| crystal | symmetry | case | functional | remark | hole mass (harmonic mean over directions) [m_e] |
|---|---|---|---|---|---|
| SrAl2HfO6 | No. 121 | - | LDA | - | 0.964 |
| Ge3SiO8 | P2 | +0.5% biaxial strain in the (001) plane | PBE | doubtful | 0.922 |